{"formula": "CaMg2H6", "sg": "P-31m", "xc": "DFT-HSE06", "magnetization M [Bohr magnetons per atom]": 0.0}